DFT results

PBEsol on r2SCAN+rVV10 geometries run on TiO2 in the anatase structure with Ti-site substitution of 1 Si per 16 f.u., relaxed to zero stress, P-4m2 symmetry, referred to the ideal anatase cell with a ≤ b (remark: not checked against measurements) finished: mean Born effective charge of Ti along a = 6.42 e, mean Born effective charge of Ti along b = 6.42 e, mean Born effective charge of Ti along c = 5.64 e, mean Born effective charge of Si along a = 4.90 e, mean Born effective charge of Si along b = 4.90 e, mean Born effective charge of Si along c = 4.42 e
r2SCAN+rVV10 run on fluorinated monoclinic HfO2(-111), with 18.3 F per nm², Cl atom (bonded to Hf; one of 3 alike) of intact adsorbed HfCl4, coverage 0.76 per nm² (remark: the surface is metastable, as it has a lower form; partly dissociated, with a bond stretched by over 18%; a bond of the surface opens) finished: bond length Cl-Hf = 2.31 Å, height above the adsorbate-free surface's top heavy atom = 1.8 Å
PBEsol on HSE06 geometries run on wurtzite zinc oxide, V_Zn-Mg_Zn associate, charge +1, spin 3/2, about Cs symmetry, nucleus: Mg with 4 O at 1.92 to 1.98 Å, part of the defect, 4.74 Å from the atom with the most spin (remark: the isotropic part lacks core polarization) finished: isotropic ²⁵Mg hyperfine coupling a = 0.42 MHz, axial ²⁵Mg hyperfine coupling b (A∥ = a + 2b) = -0.04 MHz
scalar-relativistic LDA run on Si + Kr system (two neutral atoms in free space), lowest state identified, atoms colliding head-on, vs. initial relative kinetic energy (remark: not checked against measurements) finished: distance of closest approach (at 1 eV) = 2.077 Å, distance of closest approach (at 3 eV) = 1.866 Å, distance of closest approach (at 10 eV) = 1.589 Å, distance of closest approach (at 30 eV) = 1.321 Å, distance of closest approach (at 100 eV) = 1.009 Å, distance of closest approach (at 300 eV) = 0.733 Å
B2GP-PLYP-D3(BJ)//ωB97X-D3(BJ) run on the gas-phase dissociative electron attachment e⁻ + IrCp(CO)(OH2) → IrCp(OH2)⁻ (as loosely held pieces) + CO (remark: not checked against measurements) finished: thermochemical threshold energy at 0 K = 2.48 eV
HSE06 run on V_O near the a-Al2O3/a-InGa3Zn2O8 interface, 3-coordinated site (all Al) in a-Al2O3, 0.7 Å away from interface 1, E_F at the top of the a-InGa3Zn2O8 valence band, μ set by molecular O2 (remark: one site in one model; not checked against measurements) finished: formation energy (charge +1) = 3.09 eV, formation energy (charge 0) = 6.43 eV
r2SCAN with a full core hole run on amorphous In-Ga-Zn-O (In:Ga:Zn = 1:3:6), O atom (of a hydroxyl; neighbours Ga at 2.01 Å (which has 4 O), Zn at 2.07 Å (4 O), In at 2.27 Å (5 O); H at 1.013 Å; 1.01 Å from the defect) at interstitial H (charge +1; as a hydroxyl; nearest metals Ga at 2.4 Å, In at 2.6 Å, In at 2.6 Å, Zn at 2.7 Å and Zn at 2.9 Å), spectral broadening 1 eV, measured ZnO peak used as the energy calibration standard (remark: not checked against measurements; a learned potential made the glass) finished: peak cross-section of the O K-edge absorption (1st of 2 peaks) = 0.98 Mb, peak cross-section of the O K-edge absorption (2nd of 2 peaks) = 1.57 Mb
r²SCAN run on bare α-Al2O3(0001), recoil ejection of Al from the surface, kick 25° from the outward normal at a random open azimuth to the Al atom, which has 3 Al-O bonds to the surface and is outermost, 1.37 nm² cell at 0 K finished: mean length of its Al-O bonds to the surface (before the kick) = 1.69 Å, Bader charge of the kicked Al (before the kick) = 2.44 e, mean Bader charge of the O bonded to it (before the kick) = -1.64 e
r²SCAN run on monoclinic HfO2 (P21/c) alloyed with Gd and Ta at 6.25% and 6.25% of the metal sites, respectively, zero external stress, random alloy modelled by one Hf28Gd2Ta2O64 SQS (remark: not checked against measurements) finished: shortest edge of the pseudocubic cell = 5.130 Å, middle edge of the pseudocubic cell = 5.198 Å, longest edge of the pseudocubic cell = 5.308 Å
r2SCAN on HSE06 geometries run on boron nitride (BN) [F-43m, no. 216], V_N-V_B associate, charge +2, spin 1, about C3v symmetry, nucleus: B with 4 N at 1.56 to 1.57 Å, 3.86 Å from the atom with the most spin, mean of 6 alike (remark: in a test radical the isotropic part was over 25% off the all-electron value) finished: isotropic ¹¹B hyperfine coupling a = 0.63 MHz, axial ¹¹B hyperfine coupling b (A∥ = a + 2b) = 0.44 MHz
PBEsol ΔSCF on r2SCAN+rVV10 geometries run on amorphous SiO2 with 4.1 OH groups/nm², surface Si atom (bonded to 3 O, and to Si of the adsorbate; 1.5 Å below the adsorbate-free surface's top heavy atom) beside reacted SiF2 (inserted into a surface Si-O bond), adsorption density 0.69 nm⁻² (remark: its lab check passed, but had no case like this; one small patch, and a learned potential made the glass; the surface is metastable, as it has a lower form; other products may be lower) finished: core-level Si 2p3/2 binding energy (from the vacuum level of the adsorbate-free surface, calibrated to one measured line) = 107.82 eV, core-level Si 2p3/2 binding-energy shift (relative to the substrate's own line) = -0.77 eV
scalar-relativistic r2SCAN run on As + Sb system (two neutral atoms in free space), lowest electronic state found, relative to the separated-atom limit (remark: not checked against measurements) finished: interaction energy (0.3 Å apart) = 10076.7 eV, interaction energy (0.35 Å apart) = 6813.6 eV, interaction energy (0.4 Å apart) = 4816.6 eV, interaction energy (0.45 Å apart) = 3392.9 eV, interaction energy (0.5 Å apart) = 2438.7 eV, interaction energy (0.6 Å apart) = 1367.7 eV
rev-vdW-DF2 run on the reaction W((CH3)3CN)2(N(CH3)2)2(g) + 5 SiH2Cl2(g) → WSi2(s) + 2 CH3C(CH2)CH3(g) + 2 CH3NCH2(g) + 3 SiCl2(g) + 2 H2(g) + 4 HCl(g) + 2 NH3(g) (remark: this method missed its lab check, putting depositions too far uphill) finished: electronic reaction energy = 8.70 eV, reaction free energy with each gas at 1 bar (200 °C) = 2.02 eV, reaction free energy with each gas at 1 bar (300 °C) = 0.73 eV, reaction free energy with each gas at 1 bar (400 °C) = -0.56 eV
HSE06 on r2SCAN geometries run on amorphous form of InGaZnO4, O atom (bonded to 2 In, 1 Ga and 1 Zn; 2.86 Å from the defect) at an O vacancy holding two H (charge 0; as two H on metals; the missing O was bonded to 3 In and 1 Ga; nearest metals Ga at 1.7 Å, In at 2.1 Å, In at 2.3 Å, In at 2.6 Å and Zn at 3.4 Å) (remark: such values missed their lab check; a learned potential made the glass; the sign means little, as η is near 1) finished: quadrupole coupling C_Q of ¹⁷O = 2.21 MHz
HSE06+rVV10 on r2SCAN+rVV10 geometries run on single Co atom on freestanding monolayer 1H-WS2 with one W and its six coordinating S atoms removed, adsorption geometry, 74-atom sheet under periodic boundary conditions finished: highest filled level relative to the vacuum (on the atom's side) = -6.03 eV, lowest empty level relative to the vacuum (on the atom's side) = -5.35 eV
r2SCAN+rVV10 run on (0001)-oriented wurtzite-type Al0.67Sc0.33N between Zr(0001) electrodes at zero bias, 8 cation layers thick, ordered alloy with zigzag minority-cation chains, hcp Zr strained to match the film, single domain (remark: not checked against measurements) finished: mean out-of-plane polar cation-anion offset in the bulk = 0.50 Å